DFT results

Cd4SSe2Te (P3m1), +1% biaxial strain in the (0001) plane; PET-OMAD-S (machine-learned potential); atomic volume 29.0 Å³/atom
W2MoO9 (No. 164), +2.4% isotropic strain within the (11-20) plane; PET-OMat-S (machine-learned potential); atomic volume 14.6 Å³/atom
Ba3Pb3P4S16 (C2/m); DFT (PBE); atomic volume 25.9 Å³/atom
ordered Mg0.5Zn0.5O (No. 115); PBE+D3(BJ)-ATM; atomic volume 12.0 Å³/atom
AuSbV2O7 (No. 5), +3% isotropic strain within the (001) plane; DFT (PBEsol); atomic volume 15.4 Å³/atom
ScTaC2 (R-3m), -0.8% biaxial strain in the (0001) plane; DFT (PBE); atomic volume 11.6 Å³/atom
InGaTe3 (C2/m); DFT (PBEsol); atomic volume 30.6 Å³/atom
La2Ni2I (P-6m2), -0.75% biaxial strain in the (11-20) plane; DFT (PBE); atomic volume 26.5 Å³/atom